Simulation summary

Compound & System & Functional & Remark & Shortest C–F bond length [angstrom] & Largest bond length d(C–F) [angstrom] & C-C bond distance [angstrom] & Vertical distance above the highest heavy atom of the adsorbate-free surface [angstrom] \\
\hline
H–Si(100)(2×1) with one Si–H bond per dimer atom & C atom (in C5H3F6O2; bonded to 3 F and C; one of 2 alike) of reacted hexafluoroacetylacetone (enol) (turned into C5H3F6O2 (with H from the slab, on Si)), surface concentration Γ = 0.85 nm⁻² & r2SCAN+rVV10 & other products may be lower & 1.34 & 1.35 & 1.51 & 4.5 \\
α-cristobalite SiO2(101) with 4.9 Si-CH3 per nm² & C atom (in C4F6; bonded to 2 F and C) of reacted hexafluorobutadiene (turned into C5H3F6 (with CH3 from the slab, on Si)), coverage 0.61 per nm² & r2SCAN+rVV10 & other products may be lower & 1.31 & 1.32 & 1.33 & 0.9 \\